{"formula": "Ti2MnB2", "sg": "P4/mbm, tetragonal", "xc": "r2SCAN", "C_abs/V of a small sphere in water (400–700 nm) [μm²/μm³]": 9.8, "C_abs/V of a small sphere in water (700–1350 nm) [μm²/μm³]": 4.4}
{"formula": "ErFe2Ge2", "sg": "I4/mmm, tetragonal", "xc": "r2SCAN", "ΔH_f [eV/atom]": -0.47}